Relaxed structures from a DFT study of these cases:
- H2 adsorbed on amorphous TiO2 with 4.1 OH per nm², carrying the product of O-H* + Ru(cymene)(chd) → O-Ru(cymene)(chd·H)*
- the reaction Ru(cymene)(chd·H)* + H2 → RuH(cymene)* + chd·H2 on amorphous TiO2 with 4.1 OH per nm², carrying the product of O-H* + Ru(cymene)(chd) → O-Ru(cymene)(chd·H)*
- the reaction Ru(cymene)(chd·H)* + H2 → RuH(cymene)(chd·H)* + H* (with that H on an atom that held the fragment, and then RuC16H24 leaves to the gas) on amorphous TiO2 with 4.1 OH per nm², carrying the product of O-H* + Ru(cymene)(chd) → O-Ru(cymene)(chd·H)*
- the reaction Ru(cymene)(chd·H)* + H2 → Ru(chd·H)(H2)* + cymene (with the co-reactant's H-H bond parted) on amorphous TiO2 with 4.1 OH per nm², carrying the product of O-H* + Ru(cymene)(chd) → O-Ru(cymene)(chd·H)*

They can include metastable forms and reference structures, such as a clean host or a free molecule. Learned potentials proposed many of the starting structures, and made any amorphous part.

A slab (10 C, 20 H, 75 O, 1 Ru and 36 Ti atoms), relaxed in r2SCAN+rVV10 with the first 47 atoms held:
142
Lattice="13 0 0 -6.5 11.2583 0 0 0 30" pbc="T T F"
O 7.145 3.862 6
O -3.152 5.491 6.403
O 4.19 3.112 6.476
O 3.922 0.177 6.751
Ti 8.773 4.061 6.781
O -2.293 8.465 6.923
O 9.6 2.466 7.042
Ti 5.65 3.967 7.07
Ti -2.344 6.75 7.476
Ti 3.905 1.723 7.724
O 5.365 5.664 7.66
Ti -2.189 10.043 7.885
O -0.652 6.258 7.987
Ti 9.406 1.253 8.396
O 8.118 4.448 8.43
O 4.618 8.38 8.356
O 4.009 11.092 8.418
O 5.609 2.754 8.466
O 7.615 0.843 8.588
O 2.293 1.978 8.579
O -0.467 9.516 8.633
O -3.709 9.711 8.83
Ti 5.281 6.845 9.042
O 4.681 0.531 9.054
O -3.212 6.684 9.059
O 7.301 7.459 9.077
O 1.489 4.777 9.332
O 6.505 10.214 9.358
Ti 4.756 9.804 9.48
Ti 6.247 1.338 9.596
Ti 8.244 5.801 9.605
Ti 0.102 5.889 9.558
Ti -5.104 9.102 9.731
O 9.808 2.031 9.946
O 3.756 6.204 9.909
Ti 1.299 1.832 10.098
Ti 0.307 9.35 10.187
O 2.165 9.78 10.227
O -0.526 1.768 10.281
O 6.402 5.481 10.282
O 0.693 7.411 10.531
Ti 2.87 4.807 10.566
O -1.097 5.112 10.661
O 4.293 3.589 10.766
O 5.373 8.192 10.752
O -0.17 11.157 10.923
O 1.778 0.325 10.963
O 6.785 2.574 11.075
Ti 10.987 1.42 11.194
O 8.899 5.037 11.155
O 1.804 3.086 11.336
O -1.381 8.98 11.283
O 4.391 10.72 11.274
Ti 5.808 4.258 11.444
O -4.39 8.751 11.436
Ti -2.457 4.951 11.836
Ti 2.665 10.125 11.959
O 10.715 3.052 12.137
O 1.963 5.51 12.104
O 8.786 0.723 12.163
Ti 1.512 7.3 12.301
Ti -2.83 8.58 12.336
O 4.691 5.594 12.369
Ti 5.074 7.507 12.359
O 3.134 8.131 12.363
O 0.942 9.353 12.435
O -2.44 6.763 12.536
Ti -0.75 10.414 12.642
Ti 2.148 0.102 12.73
Ti 7.468 1.844 12.677
O -2.707 10.625 12.712
O 6.803 6.994 12.999
O 11.911 1.179 13.097
Ti 1.86 3.424 13.201
O 6.334 3.901 13.322
O 5.468 8.998 13.443
O 6.275 0.746 13.467
O 2.151 1.673 13.571
O -5.572 10.356 13.645
O -2.268 4.723 13.787
Ti -1.465 3.002 13.881
O 0.248 3.686 13.946
O 0.531 6.929 13.862
Ti 5.4 10.804 13.927
H 0.259 6.005 13.989
Ti 7.335 8.378 13.996
O -1.177 9.189 13.97
O 3.476 10.475 14.035
O 8.383 2.605 14.135
O -3.773 8.188 14.074
O 3.251 4.041 14.22
Ti 4.785 4.955 14.193
Ti -2.928 6.428 14.435
O 4.393 6.698 14.675
H 7.106 0.369 14.976
O 8.507 5.614 15.04
Ti 7.491 4.154 15.065
H 3.758 0.195 15.386
H 4.429 1.825 15.403
O 10.79 2.397 15.387
Ti -0.41 8.314 15.381
O -1.594 6.79 15.491
O 1.397 8.87 15.483
O 7.863 0.341 15.591
O 5.861 4.638 15.695
O 6.734 8.181 15.697
Ti 2.7 10.042 15.665
O 5.77 11.102 15.683
Ti 9.061 1.868 15.806
C 4.269 0.932 16.01
Ti 5.035 7.578 16.143
H 6.155 10.341 16.145
H 1.519 1.41 16.249
H 5.233 0.505 16.295
H 2.38 2.942 16.391
O 3.999 8.997 16.472
H -4.494 10.305 16.482
O 8.171 3.197 16.55
O -1.017 9.085 16.823
H 10.784 0.341 16.884
O 9.812 0.354 16.856
C 2.151 2.009 16.909
C 3.45 1.276 17.255
H 5.448 5.659 17.448
C -4.158 10.238 17.512
O 5.118 6.554 17.629
H 1.578 2.244 17.809
H -2.602 7.499 17.822
H 4.059 1.933 17.886
H 7.709 8.416 17.872
C 3.149 0.042 18.062
Ru -2.517 9.074 18.077
C -4.63 9.152 18.313
C -2.786 11.064 19.303
C -4.076 8.937 19.595
H 4.437 0.506 19.707
H 8.197 6.933 19.793
C -3.044 9.832 19.996
C -4.452 7.75 20.422
H -2.498 9.614 20.907
H -3.603 7.398 21.008
H 7.744 8.014 21.114

A slab (10 C, 20 H, 75 O, 1 Ru and 36 Ti atoms), relaxed in r2SCAN+rVV10 with the first 47 atoms held:
142
Lattice="13 0 0 -6.5 11.2583 0 0 0 30" pbc="T T F"
O 7.145 3.862 6
O -3.152 5.491 6.403
O 4.19 3.112 6.476
O 3.922 0.177 6.751
Ti 8.773 4.061 6.781
O -2.293 8.465 6.923
O 9.6 2.466 7.042
Ti 5.65 3.967 7.07
Ti -2.344 6.75 7.476
Ti 3.905 1.723 7.724
O 5.365 5.664 7.66
Ti -2.189 10.043 7.885
O -0.652 6.258 7.987
Ti 9.406 1.253 8.396
O 8.118 4.448 8.43
O 4.618 8.38 8.356
O 4.009 11.092 8.418
O 5.609 2.754 8.466
O 7.615 0.843 8.588
O 2.293 1.978 8.579
O -0.467 9.516 8.633
O -3.709 9.711 8.83
Ti 5.281 6.845 9.042
O 4.681 0.531 9.054
O -3.212 6.684 9.059
O 7.301 7.459 9.077
O 1.489 4.777 9.332
O 6.505 10.214 9.358
Ti 4.756 9.804 9.48
Ti 6.247 1.338 9.596
Ti 8.244 5.801 9.605
Ti 0.102 5.889 9.558
Ti -5.104 9.102 9.731
O 9.808 2.031 9.946
O 3.756 6.204 9.909
Ti 1.299 1.832 10.098
Ti 0.307 9.35 10.187
O 2.165 9.78 10.227
O -0.526 1.768 10.281
O 6.402 5.481 10.282
O 0.693 7.411 10.531
Ti 2.87 4.807 10.566
O -1.097 5.112 10.661
O 4.293 3.589 10.766
O 5.373 8.192 10.752
O -0.17 11.157 10.923
O 1.778 0.325 10.963
O 6.783 2.575 11.074
Ti 10.987 1.422 11.195
O 8.905 5.041 11.156
O 1.806 3.081 11.342
O -1.382 8.979 11.295
O 4.389 10.724 11.268
Ti 5.808 4.258 11.445
O -4.404 8.743 11.439
Ti -2.451 4.952 11.839
Ti 2.666 10.123 11.958
O 10.709 3.053 12.148
O 1.963 5.51 12.102
O 8.781 0.716 12.165
Ti 1.504 7.297 12.303
Ti -2.842 8.578 12.33
O 4.681 5.59 12.366
Ti 5.063 7.505 12.355
O 3.131 8.129 12.365
O 0.942 9.346 12.429
O -2.438 6.765 12.534
Ti 2.153 0.103 12.728
Ti 7.459 1.835 12.675
Ti -0.745 10.399 12.66
O -2.713 10.604 12.732
O 6.794 6.975 12.985
O 11.926 1.182 13.088
Ti 1.88 3.415 13.211
O 6.338 3.908 13.321
O 5.48 9.001 13.421
O 6.262 0.75 13.469
O 2.181 1.665 13.587
O -5.565 10.357 13.639
O -2.216 4.741 13.793
O 0.488 6.898 13.84
Ti -1.449 2.997 13.881
Ti 5.42 10.809 13.926
O 0.269 3.67 13.957
H 0.241 5.966 13.957
Ti 7.33 8.367 13.965
O -1.141 9.22 14.016
O 3.503 10.486 14.028
O 8.378 2.6 14.13
O -3.77 8.186 14.071
O 3.259 4.048 14.231
Ti 4.79 4.965 14.191
Ti -2.909 6.43 14.435
O 4.396 6.705 14.675
H 7.099 0.347 14.987
O 8.536 5.614 15.042
Ti 7.501 4.157 15.057
H 3.97 0.845 15.351
O 10.785 2.4 15.375
Ti -0.363 8.296 15.4
O 1.46 8.83 15.387
O 7.869 0.319 15.586
O -1.637 6.844 15.557
Ti 2.719 10.029 15.647
O 5.883 4.659 15.691
O 6.743 8.153 15.66
O 5.805 11.132 15.672
Ti 9.059 1.858 15.796
H -3.887 10.368 15.925
H 4.711 2.3 16.003
Ti 5.048 7.579 16.146
H 6.317 10.454 16.138
H 1.618 1.61 16.19
C 4.403 1.283 16.252
H 5.287 0.704 16.526
O 8.172 3.193 16.541
O 4.018 9.001 16.469
H 2.386 3.109 16.721
O 9.826 0.354 16.839
H -4.18 8.046 16.775
O -0.823 9.146 16.837
H 10.797 0.342 16.873
C 2.128 2.093 17.026
C -3.879 10.19 16.995
C 3.396 1.317 17.403
H 5.462 5.66 17.451
C -4.027 8.853 17.479
O 5.126 6.552 17.631
H 1.43 2.149 17.864
C -3.478 11.192 17.877
H 3.87 1.825 18.25
Ru -2.156 9.353 18.251
H 9.057 6.419 18.587
C -4.031 8.534 18.875
H -1.291 8.319 19.149
C 8.688 7.137 19.32
C -3.322 10.839 19.264
H 7.607 6.993 19.41
C -3.694 9.573 19.776
H 3.578 0.325 19.943
H -3.848 6.925 20.282
H -3.573 9.358 20.83

A slab (6 H, 75 O and 36 Ti atoms), relaxed in r2SCAN+rVV10 with the first 47 atoms held:
117
Lattice="13 0 0 -6.5 11.2583 0 0 0 30" pbc="T T F"
O 7.145 3.862 6
O -3.152 5.491 6.403
O 4.19 3.112 6.476
O 3.922 0.177 6.751
Ti 8.773 4.061 6.781
O -2.293 8.465 6.923
O 9.6 2.466 7.042
Ti 5.65 3.967 7.07
Ti -2.344 6.75 7.476
Ti 3.905 1.723 7.724
O 5.365 5.664 7.66
Ti -2.189 10.043 7.885
O -0.652 6.258 7.987
Ti 9.406 1.253 8.396
O 8.118 4.448 8.43
O 4.618 8.38 8.356
O 4.009 11.092 8.418
O 5.609 2.754 8.466
O 7.615 0.843 8.588
O 2.293 1.978 8.579
O -0.467 9.516 8.633
O -3.709 9.711 8.83
Ti 5.281 6.845 9.042
O 4.681 0.531 9.054
O -3.212 6.684 9.059
O 7.301 7.459 9.077
O 1.489 4.777 9.332
O 6.505 10.214 9.358
Ti 4.756 9.804 9.48
Ti 6.247 1.338 9.596
Ti 8.244 5.801 9.605
Ti 0.102 5.889 9.558
Ti -5.104 9.102 9.731
O 9.808 2.031 9.946
O 3.756 6.204 9.909
Ti 1.299 1.832 10.098
Ti 0.307 9.35 10.187
O 2.165 9.78 10.227
O -0.526 1.768 10.281
O 6.402 5.481 10.282
O 0.693 7.411 10.531
Ti 2.87 4.807 10.566
O -1.097 5.112 10.661
O 4.293 3.589 10.766
O 5.373 8.192 10.752
O -0.17 11.157 10.923
O 1.778 0.325 10.963
O 6.781 2.569 11.074
Ti 10.989 1.424 11.197
O 8.903 5.038 11.155
O 1.808 3.08 11.344
O -1.388 8.983 11.258
O 4.386 10.726 11.275
Ti 5.808 4.258 11.444
O -4.386 8.758 11.431
Ti -2.453 4.95 11.837
Ti 2.661 10.13 11.96
O 10.704 3.055 12.148
O 1.959 5.519 12.098
O 8.766 0.723 12.163
Ti 1.507 7.295 12.299
Ti -2.823 8.579 12.327
O 4.686 5.587 12.364
Ti 5.069 7.502 12.36
O 3.121 8.132 12.36
O 0.929 9.36 12.43
O -2.442 6.763 12.528
Ti -0.753 10.434 12.616
Ti 2.145 0.086 12.73
Ti 7.455 1.849 12.685
O -2.698 10.622 12.718
O 6.795 6.987 12.992
O 11.91 1.181 13.091
Ti 1.871 3.39 13.216
O 6.338 3.894 13.316
O 6.252 0.748 13.467
O 5.452 8.986 13.454
O 2.154 1.643 13.593
O -5.588 10.341 13.619
O -2.223 4.747 13.794
Ti -1.457 2.999 13.883
O 0.258 3.675 13.949
O 0.497 6.9 13.858
O -1.19 9.13 13.918
Ti 5.403 10.799 13.918
H 0.261 5.966 13.982
Ti 7.324 8.366 14.003
O 3.469 10.484 14.022
O 8.381 2.606 14.132
O -3.78 8.18 14.061
O 3.253 4.03 14.216
Ti 4.781 4.953 14.192
Ti -2.927 6.437 14.428
O 4.382 6.694 14.657
H 7.068 0.372 15.023
O 8.524 5.622 15.012
Ti 7.495 4.162 15.057
Ti -0.406 8.3 15.304
O 10.783 2.403 15.38
O 1.366 8.876 15.406
O -1.636 6.863 15.549
O 7.855 0.347 15.595
Ti 2.688 10.045 15.642
O 5.88 4.668 15.68
O 6.73 8.145 15.694
O 5.78 11.104 15.663
Ti 9.057 1.871 15.805
Ti 5.021 7.568 16.139
H 6.264 10.406 16.128
O 3.969 8.989 16.429
O 8.176 3.212 16.539
O 9.819 0.343 16.826
O -0.949 9.204 16.778
H 10.789 0.324 16.866
H -1.812 9.084 17.183
H 5.371 5.66 17.54
O 5.007 6.553 17.621

A molecule (16 C, 24 H and 1 Ru atoms), relaxed in r2SCAN+rVV10:
41
pbc="F F F"
H 3.274 -1.117 -0.867
Ru 0.196 -0.501 -0.048
C -1.255 3.012 -0.198
C -1.834 2.021 -1.205
C -3.331 2.269 -1.422
C -1.603 0.58 -0.823
C -1.185 -0.368 -1.786
C -0.976 -1.732 -1.471
C -1.251 -2.204 -0.154
C -1.052 -3.646 0.193
C -1.784 -1.293 0.789
C -1.869 0.086 0.491
H -1.393 4.034 -0.555
H -0.191 2.828 -0.047
H -1.754 2.936 0.77
H -1.32 2.176 -2.159
H -3.881 2.124 -0.489
H -3.508 3.291 -1.762
H -3.744 1.584 -2.164
H -0.916 -0.013 -2.774
H -0.599 -2.413 -2.222
H -0.826 -3.769 1.252
H -0.233 -4.074 -0.385
H -1.955 -4.223 -0.025
H -1.99 -1.636 1.797
H -2.181 0.774 1.268
C 3.756 0.202 0.798
C 2.674 1.286 0.81
C 1.359 0.728 1.339
C 1.305 -0.645 1.725
C 1.931 -1.527 0.792
C 3.29 -1.138 0.223
H 4.054 0.027 1.837
H 4.644 0.556 0.268
H 3.006 2.094 1.474
H 2.551 1.731 -0.178
H 0.764 1.422 1.929
H 0.705 -0.998 2.558
H 1.782 -2.593 0.951
H 4.021 -1.905 0.507
H 1.32 0.032 -1.038

A slab (16 C, 28 H, 75 O, 1 Ru and 36 Ti atoms), relaxed in r2SCAN+rVV10 with the first 47 atoms held:
156
Lattice="13 0 0 -6.5 11.2583 0 0 0 30" pbc="T T F"
O 7.145 3.862 6
O -3.152 5.491 6.403
O 4.19 3.112 6.476
O 3.922 0.177 6.751
Ti 8.773 4.061 6.781
O -2.293 8.465 6.923
O 9.6 2.466 7.042
Ti 5.65 3.967 7.07
Ti -2.344 6.75 7.476
Ti 3.905 1.723 7.724
O 5.365 5.664 7.66
Ti -2.189 10.043 7.885
O -0.652 6.258 7.987
Ti 9.406 1.253 8.396
O 8.118 4.448 8.43
O 4.618 8.38 8.356
O 4.009 11.092 8.418
O 5.609 2.754 8.466
O 7.615 0.843 8.588
O 2.293 1.978 8.579
O -0.467 9.516 8.633
O -3.709 9.711 8.83
Ti 5.281 6.845 9.042
O 4.681 0.531 9.054
O -3.212 6.684 9.059
O 7.301 7.459 9.077
O 1.489 4.777 9.332
O 6.505 10.214 9.358
Ti 4.756 9.804 9.48
Ti 6.247 1.338 9.596
Ti 8.244 5.801 9.605
Ti 0.102 5.889 9.558
Ti -5.104 9.102 9.731
O 9.808 2.031 9.946
O 3.756 6.204 9.909
Ti 1.299 1.832 10.098
Ti 0.307 9.35 10.187
O 2.165 9.78 10.227
O -0.526 1.768 10.281
O 6.402 5.481 10.282
O 0.693 7.411 10.531
Ti 2.87 4.807 10.566
O -1.097 5.112 10.661
O 4.293 3.589 10.766
O 5.373 8.192 10.752
O -0.17 11.157 10.923
O 1.778 0.325 10.963
O 6.785 2.579 11.076
Ti 10.987 1.417 11.193
O 8.902 5.039 11.155
O 1.807 3.079 11.347
O -1.375 8.977 11.306
O 4.391 10.721 11.266
Ti 5.806 4.261 11.447
O -4.413 8.73 11.435
Ti -2.451 4.946 11.833
Ti 2.669 10.114 11.957
O 10.71 3.048 12.146
O 1.961 5.512 12.103
O 8.791 0.713 12.163
Ti 1.504 7.296 12.305
Ti -2.852 8.573 12.318
O 4.674 5.596 12.359
Ti 5.064 7.51 12.358
O 3.131 8.132 12.36
O 0.944 9.347 12.434
O -2.431 6.764 12.52
Ti 2.153 0.101 12.732
Ti 7.467 1.827 12.665
Ti -0.745 10.393 12.671
O -2.721 10.589 12.733
O 6.792 6.971 12.993
O 11.935 1.179 13.085
Ti 1.889 3.408 13.216
O 6.323 3.922 13.33
O 5.486 8.999 13.428
O 6.263 0.753 13.464
O 2.202 1.661 13.598
O -5.561 10.351 13.642
O -2.196 4.74 13.781
O 0.493 6.908 13.846
Ti -1.441 2.995 13.874
Ti 5.426 10.81 13.927
O 0.28 3.66 13.964
H 0.239 5.977 13.96
Ti 7.332 8.36 13.976
O 3.514 10.484 14.027
O 8.376 2.616 14.113
O -3.765 8.182 14.056
O -1.126 9.261 14.058
O 3.262 4.053 14.237
Ti 4.784 4.985 14.185
Ti -2.895 6.423 14.421
O 4.373 6.728 14.656
H 7.109 0.353 14.957
Ti 7.492 4.174 15.046
O 8.55 5.608 15.031
H 4.147 1.242 15.396
O 10.782 2.415 15.369
Ti -0.358 8.297 15.427
O 1.483 8.829 15.425
O 7.879 0.327 15.558
O -1.64 6.827 15.551
O 5.89 4.731 15.687
O 6.748 8.128 15.672
Ti 2.73 10.036 15.652
O 5.814 11.144 15.673
Ti 9.053 1.872 15.778
H -3.177 10.48 15.845
Ti 5.041 7.575 16.137
H 6.316 10.459 16.14
H 1.786 1.814 16.237
H 4.927 2.559 16.259
C 4.57 1.534 16.36
O 8.149 3.193 16.528
H -3.855 8.2 16.458
O 4.046 9.017 16.472
H 5.421 0.885 16.583
O 9.838 0.379 16.827
H 10.811 0.374 16.833
H 2.512 3.286 16.89
O -0.842 9.046 16.876
C -3.463 10.29 16.874
C 2.264 2.248 17.119
C -3.832 8.954 17.226
C 3.532 1.463 17.478
H 5.396 5.668 17.468
O 5.051 6.558 17.639
H 0.926 10.146 17.66
C 3.166 0.048 17.834
H 1.541 2.236 17.937
H 0.152 7.259 18.069
H 8.793 6.488 18.153
H 3.971 1.91 18.378
Ru -2.052 9.535 18.441
H 2.304 8.315 18.521
C -4.117 8.588 18.55
C 1.024 10.052 18.744
H 7.338 7.163 18.886
C 8.432 7.206 18.891
H 1.791 10.77 19.05
C 0.333 7.606 19.09
C 1.462 8.639 19.138
C -3.513 10.908 19.196
C -0.281 10.43 19.41
C -3.916 9.587 19.544
H 6.095 0.221 19.668
H 0.639 6.718 19.653
C -0.936 8.147 19.715
H 8.778 6.904 19.88
H 3.169 0.376 19.981
H -1.57 7.419 20.215
H 1.825 8.683 20.171
C -0.941 9.475 20.231
H -4.029 9.323 20.59
H -1.542 9.764 21.087

A slab (16 C, 30 H, 75 O, 1 Ru and 36 Ti atoms), relaxed in r2SCAN+rVV10 with the first 47 atoms held:
158
Lattice="13 0 0 -6.5 11.2583 0 0 0 30" pbc="T T F"
O 7.145 3.862 6
O -3.152 5.491 6.403
O 4.19 3.112 6.476
O 3.922 0.177 6.751
Ti 8.773 4.061 6.781
O -2.293 8.465 6.923
O 9.6 2.466 7.042
Ti 5.65 3.967 7.07
Ti -2.344 6.75 7.476
Ti 3.905 1.723 7.724
O 5.365 5.664 7.66
Ti -2.189 10.043 7.885
O -0.652 6.258 7.987
Ti 9.406 1.253 8.396
O 8.118 4.448 8.43
O 4.618 8.38 8.356
O 4.009 11.092 8.418
O 5.609 2.754 8.466
O 7.615 0.843 8.588
O 2.293 1.978 8.579
O -0.467 9.516 8.633
O -3.709 9.711 8.83
Ti 5.281 6.845 9.042
O 4.681 0.531 9.054
O -3.212 6.684 9.059
O 7.301 7.459 9.077
O 1.489 4.777 9.332
O 6.505 10.214 9.358
Ti 4.756 9.804 9.48
Ti 6.247 1.338 9.596
Ti 8.244 5.801 9.605
Ti 0.102 5.889 9.558
Ti -5.104 9.102 9.731
O 9.808 2.031 9.946
O 3.756 6.204 9.909
Ti 1.299 1.832 10.098
Ti 0.307 9.35 10.187
O 2.165 9.78 10.227
O -0.526 1.768 10.281
O 6.402 5.481 10.282
O 0.693 7.411 10.531
Ti 2.87 4.807 10.566
O -1.097 5.112 10.661
O 4.293 3.589 10.766
O 5.373 8.192 10.752
O -0.17 11.157 10.923
O 1.778 0.325 10.963
O 6.781 2.574 11.081
Ti 10.987 1.42 11.193
O 8.896 5.03 11.151
O 1.802 3.084 11.339
O -1.375 8.976 11.297
O 4.394 10.722 11.27
Ti 5.807 4.259 11.448
O -4.419 8.743 11.439
Ti -2.458 4.947 11.83
Ti 2.671 10.112 11.957
O 10.702 3.052 12.143
O 1.96 5.504 12.105
O 8.789 0.706 12.164
Ti 1.5 7.298 12.309
Ti -2.848 8.577 12.311
O 4.682 5.587 12.379
Ti 5.073 7.501 12.353
O 3.132 8.117 12.373
O 0.951 9.335 12.427
O -2.463 6.764 12.512
Ti 2.171 0.127 12.728
Ti 7.461 1.815 12.671
Ti -0.74 10.38 12.679
O -2.707 10.592 12.739
O 6.806 6.994 12.972
O 11.919 1.193 13.086
Ti 1.872 3.443 13.207
O 6.327 3.908 13.331
O 5.484 9.015 13.399
O 6.27 0.736 13.476
O 2.203 1.695 13.576
O -5.564 10.392 13.621
O -2.24 4.741 13.787
O 0.486 6.89 13.848
Ti -1.461 3.005 13.877
H 0.218 5.96 13.933
Ti 7.341 8.408 13.928
Ti 5.411 10.817 13.912
O 0.259 3.683 13.958
O -3.771 8.212 14.046
O -1.095 9.215 14.036
O 3.504 10.476 14.033
O 8.37 2.58 14.134
Ti 4.79 4.957 14.208
O 3.23 4.086 14.255
Ti -2.974 6.431 14.405
O 4.464 6.707 14.704
H 7.112 0.318 15
O 8.478 5.607 15.036
Ti 7.483 4.125 15.063
H 3.964 0.425 15.356
O 10.788 2.401 15.377
Ti -0.361 8.265 15.448
O 1.482 8.817 15.429
O -1.74 6.873 15.525
O 7.883 0.299 15.598
O 6.786 8.241 15.641
H 4.521 2.051 15.716
O 5.856 4.585 15.712
Ti 2.736 10.016 15.662
O 5.798 11.118 15.665
Ti 9.065 1.843 15.8
C 4.362 1.062 16.149
H -3.751 10.019 16.11
H 6.282 10.4 16.101
H 1.557 1.242 16.189
Ti 5.126 7.609 16.152
H 0.46 5.338 16.408
H 5.321 0.646 16.465
H 2.271 2.817 16.526
O 8.184 3.176 16.549
O 4.043 8.988 16.505
H 2.524 6.922 16.74
O -0.87 9.15 16.817
O 9.842 0.35 16.851
H 10.814 0.339 16.868
C 2.081 1.828 16.947
C 0.701 5.986 17.249
H -4.304 7.849 17.154
C -3.763 9.944 17.194
C 3.408 1.163 17.336
H 2.717 5.326 17.424
H 5.638 5.673 17.378
C 2.147 6.255 17.526
O 5.353 6.572 17.618
H 1.42 1.938 17.809
H -1.317 6.175 17.777
C -4.048 8.696 17.777
C -0.296 6.447 18.015
C -3.375 11.083 17.974
H 3.893 1.78 18.101
H 1.344 8.714 18.419
Ru -2.001 9.522 18.395
C 2.368 6.876 18.904
H -0.741 10.374 18.945
H 9.277 6.378 19.046
H 3.373 7.292 18.965
C -0.064 7.315 19.206
C 1.319 7.945 19.198
C -3.816 8.519 19.163
H -0.85 8.115 19.295
C -3.299 10.913 19.393
H 2.302 6.09 19.665
C -3.937 7.16 19.775
H 3.527 0.486 20.004
C -3.503 9.649 19.981
H -0.236 6.739 20.126
H 8.038 7.009 20.128
H 1.519 8.444 20.148
H -3.267 7.047 20.628
H -3.332 9.51 21.041

A slab (16 C, 28 H, 75 O, 1 Ru and 36 Ti atoms), relaxed in r2SCAN+rVV10 with the first 47 atoms held:
156
Lattice="13 0 0 -6.5 11.2583 0 0 0 30" pbc="T T F"
O 7.145 3.862 6
O -3.152 5.491 6.403
O 4.19 3.112 6.476
O 3.922 0.177 6.751
Ti 8.773 4.061 6.781
O -2.293 8.465 6.923
O 9.6 2.466 7.042
Ti 5.65 3.967 7.07
Ti -2.344 6.75 7.476
Ti 3.905 1.723 7.724
O 5.365 5.664 7.66
Ti -2.189 10.043 7.885
O -0.652 6.258 7.987
Ti 9.406 1.253 8.396
O 8.118 4.448 8.43
O 4.618 8.38 8.356
O 4.009 11.092 8.418
O 5.609 2.754 8.466
O 7.615 0.843 8.588
O 2.293 1.978 8.579
O -0.467 9.516 8.633
O -3.709 9.711 8.83
Ti 5.281 6.845 9.042
O 4.681 0.531 9.054
O -3.212 6.684 9.059
O 7.301 7.459 9.077
O 1.489 4.777 9.332
O 6.505 10.214 9.358
Ti 4.756 9.804 9.48
Ti 6.247 1.338 9.596
Ti 8.244 5.801 9.605
Ti 0.102 5.889 9.558
Ti -5.104 9.102 9.731
O 9.808 2.031 9.946
O 3.756 6.204 9.909
Ti 1.299 1.832 10.098
Ti 0.307 9.35 10.187
O 2.165 9.78 10.227
O -0.526 1.768 10.281
O 6.402 5.481 10.282
O 0.693 7.411 10.531
Ti 2.87 4.807 10.566
O -1.097 5.112 10.661
O 4.293 3.589 10.766
O 5.373 8.192 10.752
O -0.17 11.157 10.923
O 1.778 0.325 10.963
O 6.784 2.578 11.077
Ti 10.987 1.417 11.193
O 8.902 5.038 11.155
O 1.808 3.079 11.347
O -1.377 8.978 11.302
O 4.391 10.721 11.267
Ti 5.806 4.261 11.447
O -4.41 8.734 11.435
Ti -2.452 4.947 11.833
Ti 2.669 10.114 11.957
O 10.71 3.049 12.145
O 1.962 5.512 12.103
O 8.791 0.714 12.163
Ti 1.504 7.296 12.304
Ti -2.849 8.574 12.321
O 4.674 5.595 12.36
Ti 5.065 7.51 12.358
O 3.13 8.131 12.36
O 0.943 9.347 12.433
O -2.433 6.764 12.521
Ti 2.152 0.102 12.732
Ti 7.468 1.827 12.666
Ti -0.745 10.394 12.669
O -2.719 10.595 12.731
O 6.792 6.972 12.993
O 11.934 1.179 13.086
Ti 1.887 3.409 13.215
O 6.323 3.921 13.33
O 5.484 9 13.428
O 6.265 0.751 13.465
O 2.196 1.662 13.598
O -5.562 10.352 13.641
O -2.203 4.739 13.781
O 0.492 6.904 13.846
Ti -1.442 2.996 13.874
Ti 5.425 10.81 13.927
O 0.277 3.664 13.962
H 0.239 5.973 13.959
Ti 7.331 8.362 13.976
O -1.135 9.25 14.046
O 3.512 10.485 14.027
O 8.376 2.614 14.114
O -3.768 8.182 14.059
O 3.261 4.053 14.236
Ti 4.784 4.983 14.186
Ti -2.899 6.422 14.422
O 4.374 6.726 14.657
H 7.11 0.354 14.958
Ti 7.491 4.172 15.048
O 8.546 5.608 15.034
H 4.125 1.224 15.371
O 10.783 2.414 15.369
Ti -0.361 8.294 15.419
O 1.479 8.831 15.415
O -1.641 6.824 15.55
O 7.879 0.328 15.561
O 5.888 4.723 15.689
O 6.746 8.132 15.672
Ti 2.727 10.036 15.651
O 5.813 11.141 15.674
Ti 9.055 1.871 15.78
H -3.185 10.46 15.846
Ti 5.039 7.577 16.137
H 6.315 10.454 16.138
H 4.936 2.531 16.222
C 4.568 1.51 16.328
H 1.784 1.811 16.251
H 5.414 0.851 16.538
O 8.152 3.193 16.531
H -3.872 8.187 16.478
O 4.04 9.014 16.474
O 9.838 0.378 16.827
H 10.811 0.371 16.834
H 2.534 3.282 16.882
O -0.845 9.044 16.868
C -3.466 10.279 16.879
C 2.28 2.247 17.122
C -3.838 8.947 17.241
C 3.548 1.453 17.463
H 5.399 5.666 17.458
O 5.054 6.556 17.636
H 0.935 10.12 17.652
C 3.176 0.042 17.83
H 1.572 2.247 17.953
H 0.138 7.235 18.042
H 8.781 6.49 18.187
H 4.005 1.9 18.354
Ru -2.047 9.525 18.44
H 2.3 8.27 18.495
C -4.116 8.591 18.569
C 1.036 10.016 18.735
H 7.336 7.176 18.928
C 8.43 7.214 18.923
H 1.81 10.725 19.044
C 0.326 7.573 19.064
C 1.463 8.597 19.116
C -3.493 10.912 19.196
C -0.265 10.401 19.409
H 0.626 6.678 19.62
C -3.905 9.596 19.556
H 6.122 0.19 19.674
C -0.936 8.12 19.698
H 8.784 6.918 19.911
H 3.197 0.383 19.976
H 1.83 8.629 20.149
H -1.575 7.393 20.194
C -0.928 9.444 20.224
H -4.013 9.34 20.604
H -1.524 9.731 21.085
